crystal; space group; case; theory; remark; result
NbSi2; P6222; unsupported Ø 0.97 nm nanowire with [10-10] axial orientation, made, modeled as a periodic Nb14Si28 cell of 42 atoms; PBEsol on rescaled r²SCAN geometries; not checked against measurements; "excess energy with respect to bulk at 0 K 0.835 eV per atom; excess energy per unit nominal surface area at 0 K 2.23 J m⁻²"
Al3Hf; I4/mmm; free-standing 0.97 nm diameter [110] nanowire, D022 structure, 24 atoms per repeat, as Al18Hf6; PBEsol on rescaled r²SCAN geometries; not checked against measurements; "excess energy with respect to bulk at 0 K 0.828 eV per atom; excess energy per unit nominal surface area at 0 K 1.89 J m⁻²"
Ru2Al3; I4/mmm; self-supporting film (orientation (101), thickness 0.66 nm), 11 atomic layers, symmetric Al termination, as-cut d12 = 0.58 Å to the subsurface Al layer; PBEsol on rescaled r²SCAN geometries; not checked against measurements; "excess energy with respect to bulk at 0 K with metallic aluminum as the reference for surplus atoms 0.467 eV per atom; surface energy per nominal area at 0 K (excess atoms referenced to Al metal) 1.84 J m⁻²"
Co; Fm-3m; self-supporting film (orientation (111), thickness 3 nm), number of atomic layers N = 15; PBEsol; not checked against measurements; "excess energy with respect to bulk at 0 K 0.106 eV per atom; excess energy per unit nominal surface area at 0 K 2.46 J m⁻²"
Pt2Al3; P-3m1; unsupported Ø 0.75 nm nanowire with [10-10] axial orientation, made, modeled as a periodic Al12Pt8 cell of 20 atoms; r2SCAN; "not checked against measurements; partly reconstructed from the ideal cut; a lower structure may have been missed"; "excess energy with respect to bulk at 0 K 1.015 eV per atom; excess energy per unit nominal surface area at 0 K 1.91 J m⁻²"
PdSi; Pnma; unsupported Ø 0.97 nm nanowire with [100] axial orientation, made, modeled as a periodic Pd14Si14 cell of 28 atoms; PBEsol on rescaled r²SCAN geometries; "not checked against measurements; partly reconstructed from the ideal cut"; "excess energy with respect to bulk at 0 K 0.565 eV per atom; excess energy per unit nominal surface area at 0 K 1.50 J m⁻²"
Ta2Si; I4/mcm; self-supporting film (orientation (100), thickness 0.72 nm), 7-atomic-layer slab with two Si-terminated surfaces; RPBE on rescaled r²SCAN geometries; not checked against measurements; "energy per atom relative to the bulk crystal at 0 K (excess atoms referenced to diamond-structure Si) 0.547 eV per atom; excess energy per unit nominal surface area at 0 K with diamond-structure silicon as the reference for surplus atoms 1.93 J m⁻²"
Re; P63/mmc; self-supporting film (orientation (0001), thickness 4.02 nm), number of atomic layers N = 18; r2SCAN; not checked against measurements; "excess energy with respect to bulk at 0 K 0.125 eV per atom; excess energy per unit nominal surface area at 0 K 2.74 J m⁻²"
OsSi; Pm-3m; free-standing 0.57 nm diameter [100] nanowire, 6 atoms per repeat, as Os3Si3; RPBE on rescaled r²SCAN geometries; not checked against measurements; "excess energy with respect to bulk at 0 K 1.315 eV per atom; excess energy per unit nominal surface area at 0 K 2.33 J m⁻²"
Nb3Al; Pm-3n; self-supporting film (orientation (111), thickness 1.09 nm), 15-atomic-layer slab with two Al-terminated surfaces; PBEsol on rescaled r²SCAN geometries; not checked against measurements; "excess energy with respect to bulk at 0 K with metallic aluminum as the reference for surplus atoms 0.404 eV per atom; surface energy per nominal area at 0 K (excess atoms referenced to Al metal) 2.04 J m⁻²"
OsAl; Pm-3m; free-standing 0.45 nm diameter [110] nanowire, 5 atoms per repeat, as Al3Os2; PBEsol on rescaled r²SCAN geometries; "not checked against measurements; partly reconstructed from the ideal cut"; "excess energy with respect to bulk at 0 K with metallic aluminum as the reference for surplus atoms 1.832 eV per atom; surface energy per nominal area at 0 K (excess atoms referenced to Al metal) 2.45 J m⁻²"
Au; Fm-3m; unsupported Ø 2.05 nm nanowire with [110] axial orientation, made, 55 atoms per period; PBEsol on rescaled r²SCAN geometries; not checked against measurements; "excess energy with respect to bulk at 0 K 0.233 eV per atom; excess energy per unit nominal surface area at 0 K 1.11 J m⁻²"
TaN; P-6m2; self-supporting film (orientation (11-20), thickness 2.94 nm), number of atomic layers N = 20; RPBE on rescaled r²SCAN geometries; not checked against measurements; "excess energy with respect to bulk at 0 K 0.132 eV per atom; excess energy per unit nominal surface area at 0 K 2.83 J m⁻²"
Os2Al3; I4/mmm; unsupported Ø 1.34 nm nanowire with [100] axial orientation, made, modeled as a periodic Al19Os13 cell of 32 atoms; RPBE on rescaled r²SCAN geometries; not checked against measurements; "excess energy with respect to bulk at 0 K with metallic osmium as the reference for surplus atoms 0.576 eV per atom; surface energy per nominal area at 0 K (excess atoms referenced to Os metal) 2.21 J m⁻²"
Cu2Al3; P-3m1; self-supporting film (orientation (10-10), thickness 2.91 nm), 25-atomic-layer slab with two Al-terminated surfaces; PBEsol on rescaled r²SCAN geometries; not checked against measurements; "excess energy with respect to bulk at 0 K with metallic aluminum as the reference for surplus atoms 0.087 eV per atom; surface energy per nominal area at 0 K (excess atoms referenced to Al metal) 1.40 J m⁻²"
Cu3Al; Pmmn; free-standing 0.49 nm diameter [001] nanowire, with the a axis shorter than b, 7 atoms per repeat, as Al2Cu5; RPBE on rescaled r²SCAN geometries; "not checked against measurements; partly reconstructed from the ideal cut; run without spin, though it may be magnetic"; "excess energy with respect to bulk at 0 K with metallic aluminum as the reference for surplus atoms 0.949 eV per atom; surface energy per nominal area at 0 K (excess atoms referenced to Al metal) 1.48 J m⁻²"
IrSi; Pnma; unsupported Ø 0.86 nm nanowire with [001] axial orientation, made, modeled as a periodic Ir13Si13 cell of 26 atoms; RPBE on rescaled r²SCAN geometries; not checked against measurements; "excess energy with respect to bulk at 0 K 0.791 eV per atom; excess energy per unit nominal surface area at 0 K 1.90 J m⁻²"
CoSi2; Fm-3m; unsupported Ø 1.94 nm nanowire with [110] axial orientation, made, modeled as a periodic Co30Si59 cell of 89 atoms; PBEsol on rescaled r²SCAN geometries; not checked against measurements; "excess energy with respect to bulk at 0 K with metallic cobalt as the reference for surplus atoms 0.334 eV per atom; surface energy per nominal area at 0 K (excess atoms referenced to Co metal) 2.08 J m⁻²"
ZrN; Fm-3m; free-standing 2.29 nm thick (100) film, 10 atomic layers; r2SCAN; not checked against measurements; "excess energy with respect to bulk at 0 K 0.102 eV per atom; excess energy per unit nominal surface area at 0 K 1.55 J m⁻²"
Ni2Al3; P-3m1; self-supporting film (orientation (10-10), thickness 0.42 nm), 4-atomic-layer slab with two Al-terminated surfaces; RPBE on rescaled r²SCAN geometries; not checked against measurements; "excess energy with respect to bulk at 0 K with metallic aluminum as the reference for surplus atoms 0.545 eV per atom; surface energy per nominal area at 0 K (excess atoms referenced to Al metal) 1.30 J m⁻²"
ZrSi2; Cmcm; self-supporting film (orientation (001), thickness 0.73 nm), number of atomic layers N = 4; r2SCAN; not checked against measurements; "excess energy with respect to bulk at 0 K 0.448 eV per atom; excess energy per unit nominal surface area at 0 K 1.57 J m⁻²"
Al3Ir; P63/mmc; free-standing 0.43 nm thick (11-20) film, 2 atomic layers; r2SCAN; not checked against measurements; "excess energy with respect to bulk at 0 K 0.685 eV per atom; excess energy per unit nominal surface area at 0 K 1.53 J m⁻²"